DFT results

## γ-polytype InSe (R3m) where Cl occupies 6.25% of the Se sites, dopant density 1.1 × 10²¹ cm⁻³, bulk layered host, neutral dopant superlattice, site next to 3 In on the +z side of its layer, pristine r2SCAN+rVV10 lattice constants, without spin-orbit coupling
r2SCAN on r2SCAN+rVV10 geometries results
remark: the same calculation in HSE06 missed its lab check
calculated doped-minus-undoped band gap difference using the host-like band edges: -0.119 eV